First-principles data

A complex of a substitutional tungsten impurity at the hafnium site and a substitutional scandium impurity at the hafnium site in m-HfO2 (charge 0, spin 1/2, about C1 symmetry, nucleus: O with 1 W at 2.13 Å and 3 Hf at 2.17 to 2.28 Å, 2.13 Å from the atom with the most spin) was studied in HSE06, where its principal component of A(¹⁷O) with the smallest absolute value equals 3.83 MHz, its ¹⁷O HFC principal value A_ii (second largest in magnitude) equals 5.53 MHz, its ¹⁷O HFC principal value A_ii (greatest in magnitude) equals -10.6 MHz and its core spin-polarisation contribution to A_iso(¹⁷O) equals 2.38 MHz.
A complex of a substitutional yttrium impurity at the aluminum site and a substitutional lanthanum impurity at the aluminum site in alpha-Al2O3 (charge -1, spin 1/2, about C1 symmetry, nucleus: O with 3 Al at 1.80 to 2.00 Å and 1 La at 2.43 Å, 3.09 Å from the atom with the most spin) was studied in HSE06, where its principal component of A(¹⁷O) with the smallest absolute value equals -54.5 MHz, its ¹⁷O HFC principal value A_ii (second largest in magnitude) equals -54.9 MHz, its ¹⁷O HFC principal value A_ii (greatest in magnitude) equals -65.5 MHz and its core spin-polarisation contribution to A_iso(¹⁷O) equals 1.59 MHz.